With r²SCAN, we obtain for a (132)-oriented CaFe$_{3}$O$_{5}$ surface [Cmcm] a surface energy of 1.0 J/m².
Calculations on the (310) surface of HfNb6Mo2 [C2/m] with r²SCAN yield a surface energy of 2.3 J/m².
Calculations on a (0001)-oriented Y$_{4}$As$_{3}$ surface [R$\bar{3}$m] with r2SCAN+rVV10 yield a surface energy of 1.1 J/m².
With RPBE, we obtain for the (110) surface of PtAg2Se [Cmcm] a surface energy of 0.3 J/m².
Calculations on a (001)-oriented calcium-ferrite-type CaGa$_{2}$O$_{4}$ surface [Pnma] with r²SCAN yield a surface energy of 1.3 J/m².
With r2SCAN+U, we obtain for the (101) surface of Bi2NiMnO6 [C2/c] a surface energy of 1.0 J/m².
With r²SCAN, we obtain for a (11$\bar{2}$2)-oriented Sc$_{5}$Pt$_{3}$ surface [P6$_{3}$/mcm] a surface energy of 1.3 J/m².
With r²SCAN, we obtain for a (310)-oriented Th$_{2}$Ge surface [I4/mcm] a surface energy of 1.5 J/m².
With r²SCAN, we obtain for a (101)-oriented Ag$_{16}$ScIn$_{7}$B$_{8}$S$_{32}$ surface [I$\bar{4}$] a surface energy of 0.3 J/m².
Calculations on a (010)-oriented Bi$_{7}$Ta$_{3}$O$_{18}$ surface [C2/m] with r²SCAN yield a surface energy of 0.7 J/m².
With r²SCAN, we obtain for a (10$\bar{2}$)-oriented K$_{2}$AuHg surface [P2$_{1}$/m] a surface energy of 0.2 J/m².
With r²SCAN, we obtain for a (021)-oriented ZrMoMn surface [Cmcm] a surface energy of 2.3 J/m².
Calculations on a (100)-oriented ScGaN$_{2}$ surface [Pna2$_{1}$] with r²SCAN yield a surface energy of 1.6 J/m².
With r²SCAN, we obtain for a (211)-oriented cubic PbTiO$_{3}$ surface a surface energy of 0.8 J/m².
Calculations on a (111)-oriented Ag$_{2}$ZnSnSeS$_{3}$ surface [Cm] with r²SCAN yield a surface energy of 0.4 J/m².
Calculations on a (10$\bar{2}$)-oriented double perovskite Sr$_{2}$InReO$_{6}$ surface with r²SCAN yield a surface energy of 0.7 J/m².